formula; symmetry; system; method; remark; result
SnIn3Ag10Sb2; Pm, monoclinic; neutral In vacancy (next to 10 Ag and 2 Sb), 32-atom cell, chemical potentials of the pure elements; r2SCAN+D3(BJ)-ATM; doubtful: it includes the strain energy of another functional's geometry; ΔEf 0.9 eV
Al2GaP3(110); C222_1, orthorhombic; 5.2 Å thick; mBEEF; -; electron affinity (EA) 4.1 eV
Mo2NbTa4C7; Cm, monoclinic; substitutional Mn impurity at the Mo site (site 1 of 2), substitution level 1/6; r²SCAN; -; substitution energy E_sub 0.2 eV
W6Ta5Ti; Immm, orthorhombic; -; vdW-DF3-opt2; -; D(E) averaged from about 0.4 eV below to about 0.4 eV above EF 0.897 states/eV per atom
In2AuLa3Mg3; P-62m, hexagonal; -; GGA-PBEsol; -; "D(E) averaged from about 0.2 eV below to about 0.2 eV above EF 0.921 states/eV per atom; isotropic shear modulus μ (Hill approximation) 22.86 GPa; polycrystalline Young's modulus (Hill) 59.81 GPa; C11 70.94 GPa; C12 31.47 GPa; C13 48.53 GPa"
V2MgO4; Imma, orthorhombic; substitutional Ag impurity at the Mg site, substitution level 1/4; r²SCAN; -; "D(E) averaged from about 0.4 eV below to about 0.4 eV above EF 0.379 states/eV per atom; spin polarisation in the vicinity of the Fermi level 100 %; net spin magnetic moment per cell 15 Bohr magnetons; maximum site-projected spin moment 1.809 Bohr magnetons"
Ag8Sn; I4/mmm; (001) surface, 4.1 Å film; LDA; doubtful; D(E) averaged from about 0.2 eV below to about 0.2 eV above EF 0.347 states/eV per atom
GaSc3; P6_3/mmc, hexagonal; -; PET-OMat-S (machine-learned potential); -; cell volume per atom 21 Å³ per atom
GaYGe(11-20); P3m1, trigonal; 10.3 Å thick; HISS; doubtful: the cell's symmetry or starting geometry may have kept it from a lower structure; vacuum work function 4.2 eV
disilicon carbide(100); I-4m2, tetragonal; 9.7 Å thick; LDA; -; theoretical energy gap 0.0 eV
UAsSb; P4/nmm; -; GGA-PBEsol; -; "D(E) averaged from about 0.4 eV below to about 0.4 eV above EF 1.930 states/eV per atom; maximum site-projected spin moment 1.593 Bohr magnetons"
Al4GaIn3SbAs7; Pm, monoclinic; -; r²SCAN; -; theoretical energy gap 0.4 eV